BLYP predicts that tungstia (P-421m) (-1.2% biaxial strain in the (001) plane) (remark: doubtful) has a hole effective mass (harmonic mean over directions) of 1.540 m_0. PBEsol predicts that SnSi3O8 (C2) (at 5 GPa) has a hole effective mass (harmonic mean over directions) of 2.401 m_0. r2SCAN gives Mg2Zn3O5 (Imm2) (+3% biaxial strain in the (010) plane, other dimensions held) a hole effective mass (harmonic mean over directions) of 1.234 m_0, an elastic strain energy of 20.11 meV/atom and an average of the two in-plane principal stresses (tension taken as positive) of 8.715 GPa. PBE predicts that Ga4AlAsPSb3 (Cm) (-3% uniaxial strain along [001]) has a hole effective mass (harmonic mean over directions) of 0.284 m_0, an elastic strain energy of 7.974 meV/atom and an axial stress under uniaxial loading (tensile positive) of -3.169 GPa. revPBE predicts that Hf3Si3N8 (R3) has a hole effective mass (harmonic mean over directions) of 1.529 m_0. LDA gives ScSb3Se3Te3 (Cm) (remark: doubtful) a hole effective mass (harmonic mean over directions) of 0.255 m_0. LDA predicts that GaAl2P3 (P3m1) has a hole effective mass (harmonic mean over directions) of 0.342 m_0. PBEsol+U gives Hf2GeSiO8 (I-4m2) a hole effective mass (harmonic mean over directions) of 2.507 m_0.